{"formula": "hexagonal 2H-MoS₂ (P63/mmc) with S sites 2.08% occupied by Br (7.7×10²⁰ dopants/cm³)", "case": "3D bulk layered phase, charge-neutral ordered dopants, undoped r2SCAN+rVV10 cell, 3m dopant site, no spin-orbit", "xc": "TASK on r2SCAN+rVV10 geometries", "remark": "not checked against measurements; another form is close in energy, and other methods may prefer it; its carriers are neither clearly free nor bound", "energy of the conduction valley at K relative to the valley between Γ and K (undoped host) [eV]": -0.072}